Computed values

DFT-HSE06 predicts that the point defect Pdᵢ in wurtzite cadmium selenide (space group P6₃mc, No. 186) (remark: a lower state may be missing; a further charge may be stable; this method missed its lab check) has a most positive thermodynamically stable charge state of 1 e and a lowest charge state that is stable of 0.00 e.
ωB97M-V/SMD//B3LYP-D4 with no outer waters gives [Ce(C₂O₄)₃(H₂O)₂]³⁻ dissolved in water (distorted dodecahedral, doublet, ligand bound by 6 carboxyl O; ligand, in any protonation state: oxalate) a HOMO energy of -8.035 eV, an energy of the lowest unoccupied molecular orbital (which may be diffuse) of 0.708 eV, an implicit-solvent free energy of solvation of -1522.8 kJ/mol and a dipole moment in the center-of-mass frame of 20.16 D.
harmonic transition-state theory on optB88-vdW//rev-vdW-DF2 predicts that the reaction chd* → cyclo[CH2CHCHCHCHCH]* + H* on Ru(0001) precovered with 1.3 cod per nm² (1.59 nm² cell, chd: 1,3-cyclohexadiene, cod: 1,5-cyclooctadiene) (remark: the same calculation in rev-vdW-DF2 missed its lab check on clean surfaces' barriers; any barrier to entering the layer is left out; may be too fast, as any rise to the separated fragments isn't counted) has a log10(sr) at 300 °C, with sr the reactive sticking coefficient without blocking by the layer of 0.0.
DFT-PBEsol gives the band of the O-H stretch of weakly hydrogen-bonded OH bonded to Si (the 2nd highest in wavenumber of 3 such; one mode per cell) at the reacting site after the step Hf-O-H* + HfCl4 → Hf-O-HfCl3* + HCl (earlier: HfCl4 binds at O-H and loses Cl as HCl, then H2O replaces the grafted group's Cl with OH, releasing HCl (three times)) on hydroxylated (101) face of α-cristobalite SiO₂ with 4.9 OH nm⁻² present as single silanols (lateral cell size 1.6 nm²) (remark: not checked against measurements; the product may have lower forms) an infrared intensity per cell for polarization perpendicular to the surface of 210 km/mol.
DFT-r2SCAN gives a Ga atom (bonded to 5 O; 3.38 Å from the defect) at an O vacancy (charge +2; the missing O was bonded to 3 Ga; nearest metals Ga at 2.0 Å, Ga at 2.0 Å, Ga at 2.3 Å, Ga at 2.8 Å and Ga at 3.0 Å) in amorphous In-Ga oxide (In:Ga = 1:5) (remark: not checked against measurements; a learned potential made the glass; without the cell's charged background, about 0.2 eV higher per unit of positive charge; with the core hole its sign may differ) a Ga 1s BE shift (initial state only) vs. mean Ga BE of the defect-free film of -0.12 eV and an initial-state Ga 1s core-level binding energy shift relative to the same atom in the defect-free structure of 0.27 eV.
r2SCAN on HSE06 geometries gives the point defect Ag_Si in 4H-silicon carbide (space group P6₃mc, No. 186) (4H polytype, charge 0, spin 3/2, on the hexagonal site of Si, about C3v symmetry, nucleus: C with 3 Si at 1.85 Å and 1 Ag at 2.15 Å, 2.15 Å from the atom with the most spin, mean of 4 alike) (remark: in a test radical the isotropic part was over 25% off the all-electron value) a ¹³C Fermi contact term a of 23.3 MHz and an anisotropic ¹³C HFC A_aniso (A∥ = A_iso + 2A_aniso) of 13.0 MHz.
harmonic transition-state theory on r2SCAN+rVV10//rev-vdW-DF2 predicts that the reaction CH3OH* → CH3* + OH* on Mo(110) precovered with 2.3 acac per nm² (1.75 nm² cell, acac: acetylacetonate) (remark: the same calculation in rev-vdW-DF2 missed its lab check on clean surfaces' barriers; the layer has a lower arrangement that the search missed; the barrier may be too low, as DFT didn't follow the whole path) has a base-10 logarithm of the forward reaction rate constant in s⁻¹ at 200 °C of 3.3, a base-10 logarithm of the forward reaction rate constant in s⁻¹ at 300 °C of 5.3, a base-10 logarithm of the forward reaction rate constant in s⁻¹ at 400 °C of 6.6 and a log10(sr) at 300 °C, with sr the reactive sticking coefficient without blocking by the layer of -2.6.
r2SCAN+rVV10 gives a Ti atom (in C9H21O3Ti; bonded to 3 O, and to 2 O of the surface) of reacted Ti(OiPr)4 (split into C9H21O3Ti (on O and Zr) and C3H7O (on Zr)) on bare monoclinic ZrO2(-111) (coverage 0.56 per nm²) (remark: other products may be lower) a shortest Ti–O bond length of 1.79 Å, a Ti-O bond length (max) of 1.96 Å, a shortest adsorbate–surface Ti–O distance of 1.84 Å, a longest Ti–O(surf) bond length of 2.12 Å and a height along the surface normal, measured from the adsorbate-free slab's topmost heavy atom of 1.0 Å.
r2SCAN+rVV10 predicts that a gain peak (mostly the antisymmetric N-H stretch of weakly hydrogen-bonded NH2 bonded to Hf and Si) in the infrared difference spectrum (after less before, reacting groups only, field normal to the surface, 20 cm-1 line width) of the step N-H* + HfBr4 → N-HfBr3* + HBr on β-Si₃N₄(0001) (NH₂: 6.0 nm⁻², NH: 6.0 nm⁻²) (lateral cell size 1.5 nm²) (remark: such values missed their lab check in r2SCAN+rVV10; the product may have lower forms) has a harmonic frequency ω of 3526 1/cm.
PBE0-D3(BJ)//ωB97X-D3(BJ) gives the gas-phase silylation Mo(N(CH3)2)4 + Si2H6 → Mo(N(CH3)2)3(SiH3) + SiH3N(CH3)2 (remark: not checked against measurements) an activation enthalpy at 298 K relative to the separated reactants on the singlet surface of 64.2 kJ/mol.
rev-vdW-DF2//r2SCAN+rVV10 gives the reaction Zr(NH2)4* → Zr vacancy + Zr(NH2)4(g) at a top Zr atom (originally bonded to 6 F; already out on the surface, 6.4 Å from its lattice site) on m-ZrO₂(1̄11) fluorinated to 18.0 F per nm² (1.33 nm² supercell with the surface rebuilt) (remark: not checked against measurements; a state may be metastable; includes a rearrangement of the surface; the surface has many rebuilt forms, and lower ones may exist; the surface is metastable, as it has a lower form) an energy cost of releasing the etch product from the surface into the gas phase of 3.95 eV.
HSE06 on r2SCAN geometries gives InSb:Cd (F-43m, N_Cd = 4.5×10²⁰ cm⁻³, 3.12% of In sites) (without spin-orbit coupling, r2SCAN+rVV10 cell size and shape kept as before doping, periodically spaced neutral dopants) (remark: not checked against measurements) an Ω_cell × rms hole–dopant matrix element Mkk′ for k and k′ 0.48 Å⁻¹ apart at 0.25 eV from the band edge of 50 eV Å³.
PBEsol + non-self-consistent spin-orbit coupling on rescaled r2SCAN geometries gives a freestanding 0.81-nm-thick (101)-oriented thin film of Al₃Hf (space group I4/mmm, No. 139) (D0_22, 9-layer slab, both surfaces Al-terminated, cleavage plane 0.90 Å above the next Al plane, T = 300 K, transport along [010]) (remark: not checked against measurements; partly reconstructed from the ideal cut) a ballistic Landauer conductance per width of 3.58 G₀/nm, a specific ballistic conductance Gb/A of 0.344 ×10¹⁵ S/m², a ratio of ballistic conductance per cross-sectional area to that of the bulk of 0.670 and a relative conductivity σ/σ_bulk (constant-τ approximation, same τ for both) of 0.563.
RPBE ΔSCF on r2SCAN+rVV10 geometries predicts that a C atom (bonded to 2 H, N and C, and to W of the surface) of intact adsorbed Hf(NEtMe)4 on pristine W(110) (adsorbate coverage of 0.67 per nm²) (remark: its lab check passed, but had no case like this) has a C 1s BE (vs. EF, one-point calibration to experiment) of 285.57 eV.
RPBE on r2SCAN geometries predicts that Ga on Ta's site in amorphous Ta40W35Si25 (mean over sites) (remark: not checked against measurements; a learned potential made the glass; only 2 sites gave a value) has an E_f of the substitutional defect relative to bulk Ga and bulk Ta of 0.93 eV.
DFT-HSE06 predicts that an N vacancy near the interface of SiO2 on Si3N4 (model 2) (at a depth of 2.2 Å in amorphous Si₃N₄ from interface 2, 3-fold coordinated by Si) (remark: one site in one model) has a M_tot (spin) for charge state +2 of 1 μ_B, a shortest Si-Si distance across the vacancy in charge state +2 of 3.35 Å and a maximum Hirshfeld spin moment on a single atom (Si), charge state +2 of 0.24 μ_B.
r2SCAN ΔSCF on HSE06 geometries gives an Al atom (bonded to 4 O at 1.73 to 1.80 Å; 3.4 Å from the defect's centre; 2.3 Å into the amorphous Al2O3 from the interface) at an O vacancy (charge +2; 1.2 Å into the amorphous Al2O3 from the interface) in a stack of a-Al₂O₃ on a-InGa₃Zn₂O₈ (remark: atoms' shifts narrowly missed their lab check; one small model of the interface; includes a wider rearrangement of the stack; atoms move off their sites; the frozen core made Al's shifts 12% off in test molecules) an Al 2p binding energy shift with respect to the same atom without the defect of 0.95 eV.
RPBE predicts that a 6-atom Rh cluster on θ-TaN(0001), with a full layer of NH in the places of the next N (lowest form found, unreacted with the surface) (remark: the same calculation in r2SCAN+rVV10 missed its lab check; a lower flat form between the capping groups may have been missed; the intact adatom is only metastable; rests on an intact structure that is metastable against reacting with the surface; a cluster changed between flat and heaped in this method; an idealized termination; the flat form isn't level) has an energy gain per atom on clustering of isolated adatoms (positive if clustering is favorable) of 2.00 eV and a dissociation energy for loss of one atom as an isolated adatom of 2.88 eV.
harmonic transition-state theory on rev-vdW-DF2 gives the reaction CuI* → Cu* + I* on Al-terminated θ-CuAl₂(001) precovered with 3.4 CH₃CH(CH₂)CH₃ per nm² (simulation cell of 1.46 nm² in the surface plane) (remark: this method missed its lab check on clean surfaces' barriers; the surface itself rearranges; DFT didn't follow the whole path) a base-10 logarithm of the forward reaction rate constant in s⁻¹ at 200 °C of 9.8, a base-10 logarithm of the forward reaction rate constant in s⁻¹ at 300 °C of 10.2, a base-10 logarithm of the forward reaction rate constant in s⁻¹ at 400 °C of 10.5, a log10(k_rev/s⁻¹) at 300 °C, per site at unit coverages of 7.0 and a log10(sr) at 300 °C, with sr the reactive sticking coefficient without blocking by the layer of 0.0.
DFT-PBEsol gives a perovskite SrTiO₃/SrZrO₃ (001) superlattice (repeating sequence of 2 then 2 cation planes, unstressed cell) (remark: not checked against measurements) a formation energy relative to 0.5 perovskite SrTiO₃ + 0.5 perovskite SrZrO₃ of 57.9 meV per formula unit.
LAK ΔSCF on r2SCAN geometries gives an O atom (bonded to 1 Si at 1.66 Å and 3 Mo at 2.20 to 2.33 Å; 3.7 Å from the defect's centre; 1.7 Å into the amorphous SiO2 from the electrode's outer plane) at interstitial C (0.3 Å outside the electrode's outer plane) in a stack of Mo(110)/a-SiO₂/Mo(110) (+1.8 O/nm²) (remark: atoms' shifts narrowly missed their lab check; one small model of the interface; the stack has a lower, rebuilt form; the oxide's binding energies are probably too high) a Fermi-level-referenced O 1s binding energy (calibrated with one measured line) of 531.72 eV.
RPBE//rev-vdW-DF2 predicts that the reaction Co(iPr-amd)2* → Co(CH3CH(CH2)NC(CH3)NCH(CH3)CH3)(iPr-amd)* + H* on Co/Si-terminated CoSi(100) precovered with 14.1 Si per nm² (1.56 nm² cell, iPr-amd: N,N'-diisopropylacetamidinate) (remark: the surface itself rearranges; DFT didn't follow the whole path; may be bound too weakly, as this method favours another spin) has a transition-state energy relative to the gas-phase reactant of 2.88 eV.
ωB97M-V/SMD//B3LYP-D4 predicts that the aqueous cleavage of the Si-O bond of Si(CH3)2-O in the ring Si(CH3)2O(SiH2O)3 (a cluster model of a low-k organosilicate) by acid hydrolysis with H3O⁺ (with 3 extra explicit water molecules and 1 M etchant, via an associative route) (remark: this method missed its lab check; in ωB97M-V/SMD it lies below a neighboring minimum, so is no barrier from that side; probably too high, as the hydronium must stay beside the bond) has a relative Gibbs energy of TS2 (Si-O cleavage and H transfer, 25 °C, separated reactants = 0) of 98.6 kJ/mol.
PBEsol with a finer k-mesh on r2SCAN+rVV10 geometries gives the TiN/o-ZrO₂/TiN stack in short circuit ((001)-oriented Pca2_1 film, Ti-terminated (111) electrodes) (8 cation planes thick, rock-salt TiN strained to fit the film, abrupt single-domain model, polarization counted from cubic fluorite, with 1/2 O added and 1/2 H added for each outermost cation at its top interface, polarized away from the top interface) (remark: not checked against measurements; includes any change in the interface's reconstruction) an energy change from the stoichiometric interface relative to O₂ and H₂ at 0 K, uncorrected of -5.53 eV per OH added.
ωB97M-V/SMD//B3LYP-D4 predicts that the aqueous oxidation of the Si-H bond of Si-H at a corner of a ten-atom cage cut from silicon and capped with H, as on a (111) face (a cluster model of silicon) by peracetic acid with HF (3 further explicit waters, etchant at 1 mol/L, its parts already together, one-step oxidation) (remark: this method missed its lab check) has a relative electronic energy of the pre-reactive complex (separated reactants set to zero) of -31.2 kJ/mol, an electronic energy of the transition state relative to the separated reactants (Si-O forms, H-O forms, Si-H breaks, O-O breaks and 2 H transfers) of 87.1 kJ/mol and a product complex (PC) electronic energy relative to infinitely separated reactants of -448.1 kJ/mol.
r2SCAN+rVV10//rev-vdW-DF2 predicts that SiH2Cl2 adsorbed on Ni-terminated δ-Ni2Si(100) (axes b < a < c) precovered with 22.9 Ni per nm² (1.05 nm² cell) (remark: the same calculation in rev-vdW-DF2 missed its lab check on clean surfaces; may include the slab's own magnetism; an adsorbed state may be short-lived; it may split as it lands) has an adsorption energy E_ads (negative = bound) of -1.13 eV.
DFT-r2SCAN gives Zr_Si near the o-Hf₀.₅Zr₀.₅O₂(100)/a-SiO₂ interface (at a depth of 1.5 Å in amorphous SiO₂ from interface 1, 4-fold coordinated by O) (remark: one site in one model; shallow levels aren't counted) a stable charge across the gap of orthorhombic Hf0.5Zr0.5O2 of 0.00 e.
harmonic transition-state theory on r2SCAN+rVV10//rev-vdW-DF2 gives the reaction ZrCl4* + SiI3* → ZrCl3* + SiClI3* on Si-terminated ZrSi2(021) (axes c < a < b) (remark: the same calculation in rev-vdW-DF2 missed its lab check on barriers; close to its periodic image, so may depend on the cell's size; only an estimate, as no saddle converged; further bonds break past the saddle) a log10 of the forward rate constant in site⁻¹ s⁻¹ at 200 °C and unit coverages of 0.2, a log10 of the forward rate constant in site⁻¹ s⁻¹ at 300 °C and unit coverages of 2.5, a log10 of the forward rate constant in site⁻¹ s⁻¹ at 400 °C and unit coverages of 4.0 and a log10(k_rev/s⁻¹) at 300 °C, per site at unit coverages of 10.7.
DFT-HSE06 predicts that the point defect Ti_La in A-lanthanum oxide (charge 0, spin 1/2, about Cs symmetry, nucleus: La with 7 O at 2.34 to 2.73 Å, 3.42 Å from the atom with the most spin, mean of 2 alike) (remark: hardly checked against measurements for such a metal; the isotropic part lacks core polarization) has a ¹³⁹La isotropic hyperfine coupling constant of 2.13 MHz and an anisotropic ¹³⁹La hyperfine coupling constant b (A∥ = a + 2b) of -0.13 MHz.
DFT-r2SCAN gives an O atom (bonded to 2 Ga and 1 Zn; 3.02 Å from the defect) at an O vacancy (charge 0; the missing O was bonded to 2 Ga and 1 Zn; nearest metals Zn at 1.3 Å, Ga at 1.6 Å, Ga at 2.8 Å, Ga at 3.2 Å and Ga at 3.5 Å) in amorphous Ga-Zn mixed oxide with a molar Ga-to-Zn ratio of 2:1 (remark: not checked against measurements; a learned potential made the glass; includes a lasting rearrangement of the glass; with the core hole its sign may differ) an O 1s BE shift (initial state only) vs. mean O BE of the defect-free film of 0.20 eV and an initial-state O 1s core-level binding energy shift relative to the same atom in the defect-free structure of -0.09 eV.
rev-vdW-DF2 gives the reaction Si2H6* → SiH3SiH2* + H* on Si-terminated NiSi2(111) precovered with 1.7 PF3 per nm² (1.15 nm² cell) a r(Si···H) of the scissile bond in the transition structure of 1.67 Å, a TS imaginary mode frequency with a frozen slab (absolute value) of 363 1/cm, a net adsorbate charge at the transition state from Bader analysis of -0.18 e and a zero-point energy contribution to the forward activation barrier of -0.10 eV.
HSE06 ΔSCF on r2SCAN+rVV10 geometries predicts that a surface Hf atom (bonded to 6 O and H; 1.7 Å below the adsorbate-free surface's top heavy atom) beside intact adsorbed Hf(NEt2)4 on hydroxyl-covered monoclinic HfO₂(1̄11) with OH densities of 2.3 nm⁻² (terminal) and 2.3 nm⁻² (bridging) (adsorbate coverage of 0.57 per nm²) (remark: its lab check passed, but had no case like this; its calibration, in a metal, may not carry over; at best metastable, as a reacted form is lower; less sure, as electrons probably drifted into a level that the hole pulls down; less sure for a transition metal in a compound) has a Hf 4f7/2 BE (vs. E_vac of the adsorbate-free surface, one-point calibration to experiment) of 21.44 eV.